V6SiC3 [P21/m] by r2SCAN meta-GGA -> states at the Fermi level 0.54 per eV per atom
C14 Laves phase BaNa2 by r2SCAN meta-GGA -> states at the Fermi level 0.70 per eV per atom
MoZn13 [C2/m] by r2SCAN meta-GGA -> states at the Fermi level 0.22 per eV per atom
VHSe [P21/m] by r2SCAN+rVV10 -> states at the Fermi level 0.14 per eV per atom
Pt5Ce [P6/mmm] by r2SCAN meta-GGA -> states at the Fermi level 0.97 per eV per atom
Ga2Ir2BaB [P4/mmm] by r2SCAN meta-GGA -> states at the Fermi level 0.41 per eV per atom
niobium arsenide [Pnma] by r2SCAN meta-GGA -> states at the Fermi level 0.36 per eV per atom
PtMgCa2O6 [P21/c] by r2SCAN meta-GGA -> states at the Fermi level 0.35 per eV per atom
Ga3ZnY2 [Imm2] by r2SCAN meta-GGA -> states at the Fermi level 0.49 per eV per atom
FeMn [Pmma] by r2SCAN meta-GGA -> states at the Fermi level 0.57 per eV per atom
Zn5Pr [P6/mmm] by r2SCAN meta-GGA -> states at the Fermi level 0.33 per eV per atom
Rh2NiMgC [P4/mmm] by r2SCAN meta-GGA -> states at the Fermi level 0.13 per eV per atom
NiLa4B14 [P4/mnc] by r2SCAN meta-GGA -> states at the Fermi level 0.16 per eV per atom
ZnCa2Sr5 [Pbam] by r2SCAN meta-GGA -> states at the Fermi level 0.79 per eV per atom
Au2Sc5Sb [I4/mcm] by r2SCAN meta-GGA -> states at the Fermi level 0.89 per eV per atom
GaRhBa [P4/nmm] by r2SCAN+rVV10 -> states at the Fermi level 0.18 per eV per atom